Within vdW-DF-cx, TaRuIrAl [Pmmm] is found to have a calculated band gap of 0.00 eV.